Simulation summary

Task: estimate the r²SCAN result for MoDy₆O₁₂ (R3̄).
Answer: shear modulus μ 73 GPa and Young's modulus 189 GPa

Task: estimate the r²SCAN+rVV10 result for Rb2TiO3 (Cmce) (no spin).
Answer: formation energy -2.7 eV atom⁻¹

Task: estimate the r²SCAN result for Au₃RhZr₂ (P4mm).
Answer: formation energy -0.7 eV atom⁻¹

Q: What does the study of a defect (r²SCAN, along one configuration coordinate) give for Fe incorporated on the Mo sublattice in Mo₃Zn₂O₈ (P6₃mc)?
A: The full width at half maximum of the defect emission at 300 K is 0.50 eV and the Huang–Rhys parameter S of the defect center is 16.3.

Q: What does HSE give for CdAl2Br8 (Pc)?
A: The calculated energy gap is 4.4 eV.

Q: What does r²SCAN+DMFT at 600 K with a fixed double counting give for Fe3CoAl4 (P4/mmm) (double counting: fixed, kelvin: 600, wavelength: 633)?
A: The paramagnetic gap from the DMFT optics calculation is 0.0 eV, the R(633 nm) from DMFT is 50 %, the absorption coefficient at a wavelength of 633 nm from dynamical mean-field theory is 56.2 per μm, the optical spectral weight ratio SW_DMFT/SW_band (0.5 eV cutoff) is 58 %, the α_sol (flat metal surface, DMFT) is 47 % and the DMFT luminous transmittance of a 10 nm thick metallic film is 33 %.

Task: estimate the r²SCAN result for sulvanite NbCu₃Te₄ (100) (P4̄3m).
Answer: surface energy σ 0.4 J m-2

Q: What does r²SCAN give for AlZn₃Sr₄ (001) (Pmm2) (remark: on the first side of (001), N next to Sr, H to Sr and Zn)?
A: The NH₃ dissociation barrier relative to the adsorbed molecule at the r2SCAN level is 0.82 eV, the NH₃ dissociation barrier starting from the gas-phase molecule at the r2SCAN level is 0.16 eV, the DFT-r2SCAN energy of side-by-side NH₃ dissociation products is -1.64 eV and the energy of the NH₃ dissociation transition state with the r2SCAN functional is 0.162 eV.

Task: estimate the r²SCAN result for a dilute Li solute in TiFeGe2 (Pbam).
Answer: E_sol(Li) -0.32 eV, E_sol(Li) at the solubility limit 0.29 eV and relaxation volume of the Li solute -0.8 Å^3

Task: estimate the r²SCAN, harmonic result for KSbTeO₆ (Imma).
Answer: lowest zone-centre optical mode frequency calculated with r2SCAN (negative if imaginary) 32 cm^-1, ω_max(Γ) (r2SCAN, no LO-TO splitting) 859 cm^-1, softest cell-doubling zone-boundary phonon in r2SCAN (imaginary frequencies given as negative) -25 cm^-1, largest-magnitude imaginary frequency in the r2SCAN phonon spectrum (shown as negative, 0 if none) -25 cm^-1 and highest phonon frequency calculated with r2SCAN 881 cm^-1

Q: What does HSE give for InAg₂BO₄ (I4̄)?
A: The calculated energy gap is 1.4 eV.

Q: What does r²SCAN+rVV10 give for IrSr₂O₅ (Pnma)?
A: The maximum magnetic moment on an individual atom is 1.02 μB, the volume magnetization μ_0M is 0.00 T and the energy of the lowest non-ferromagnetic order relative to the ferromagnetic state is -56 meV per magnetic atom.